Computed values

## Mn2FePb [P4/mmm]
HSE results
remark: doubtful
lowest optical phonon at the zone centre (negative if imaginary): 91.30 cm⁻¹

## Pb4SbBiO [I4mm]
r²SCAN results
lowest optical phonon at the zone centre (negative if imaginary): -32.65 cm⁻¹

## Ta2Nb2GeSi [P4mm], cell parameters taken from Ta2Zr2GeSi
r²SCAN results
lowest optical phonon at the zone centre (negative if imaginary): 61.43 cm⁻¹

## AsF3 [Cmcm]
PET-OMat-S+D3(BJ) (machine-learned potential) results
lowest optical phonon at the zone centre (negative if imaginary): -253.6 cm⁻¹

## AgMn2InTe4 [I-42m]
SevenNet-l3i5 (machine-learned potential) results
lowest optical phonon at the zone centre (negative if imaginary): 43.57 cm⁻¹

## Li2CdSnBr6 [R3], biaxially strained by -1.5% in the (10-10) plane
HSE results
lowest optical phonon at the zone centre (negative if imaginary): 47.52 cm⁻¹

## BiAlPAs [P-4m2]
PET-MAD-S 1.6 (machine-learned potential) results
lowest optical phonon at the zone centre (negative if imaginary): -74.57 cm⁻¹

## HfZrRh2As2 [P-4m2]
GGA-PBEsol results
lowest optical phonon at the zone centre (negative if imaginary): 127.9 cm⁻¹